Calculated properties

[r2SCAN+rVV10] silanol-terminated SiO₂(101) in the α-cristobalite structure, αOH = 4.9 OH/nm² (single silanols only), reaction O-V(NEtMe)3* → O-V(NEtMe)(NMeCHMe)* + HNEtMe (hydrogen transfer between ligands; following O-H* + V(NEtMe)4 → O-V(NEtMe)3* + HNEtMe; the grafted V is bonded to one O of the surface), 1.63 nm² cell: ZPE contribution to the activation energy = -0.14 eV, ZPE(separated products) − ZPE(initial state) = -0.04 eV